DFT results

## AlN (aluminum nitride), lithium substituting for aluminum adjacent to calcium substituting for aluminum, charge -2, spin 1/2, about Cs symmetry, nucleus: Al with 4 N at 1.86 to 1.90 Å, 4.5 Å from the atom with the most spin, mean of 2 alike
HSE06 results
²⁷Al CQ: 2.99 MHz
electric field gradient asymmetry parameter: 0.23
net unpaired spin inside the atomic Voronoi polyhedron: 0.003 electrons
PAW-sphere p spin population of the atom: 0.002 electrons
integrated d spin density inside the atomic PAW sphere: 0.001 electrons

## α-alumina (space group R3̄c, No. 167), silicon substituting for aluminum adjacent to carbon substituting for oxygen, charge 0, spin 1/2, about C1 symmetry, nucleus: Al with 5 O at 1.88 to 2.02 Å and 1 C at 1.92 Å, 1.92 Å from the atom with the most spin
DD-PBE0 on HSE06 geometries results
²⁷Al CQ: -13.3 MHz
net unpaired spin inside the atomic Voronoi polyhedron: 0.013 electrons